Simulation summary

Compound	Symmetry	System	Theory	Remark	Result	experiment
TlI	-	sheet	LDA	-	electron affinity 2.78 eV	-
WTaS₃Se	P3m1	neutral tungsten-on-tantalum antisite, 24-atom supercell	PBE+D3(BJ)	doubtful	density of states within about 0.4 eV of the Fermi level 0.286 states/eV per atom	-
α-cristobalite SiO2	P41212	-	PW91	doubtful: it includes the strain energy of another functional's geometry	formation energy -2.88 eV per atom	formation enthalpy = -909.5 kJ/mol, or -3.142 eV/atom (α-cristobalite, 298 K)
ZrTiInN	P-6m2	Pb substituting for In (next to 6 In and 6 Ti), 1 in 8	LDA	-	density of states within about 0.4 eV of the Fermi level 0.549 states/eV per atom	-
TaNbP2	Pc	Se substituting for P (site 2 of 2), 1 in 16	r2SCAN	-	lattice constant a 4.724 Å; lattice constant b 4.725 Å; lattice constant c 6.183 Å; mean distance from the doped site to its 6 nearest neighbours 2.592 Å; change in volume per atom 0.628 %	-
Ga₅As₂Sb₃	R3m	(11-20) surface, 8.5 Å slab	r²SCAN+rVV10	doubtful: it includes the strain energy of another functional's geometry	surface energy 0.66 J/m²	-
copper (Cu)	-	(110) thin film, around 8 angstroms thick, outermost copper swapped out for gold	LDA	-	density of states within about 0.2 eV of the Fermi level 0.323 states/eV per atom	-
RuVO₄	Cmmm	(010) surface, 10.0 Å slab	PBE	-	calculated band gap 0.00 eV	-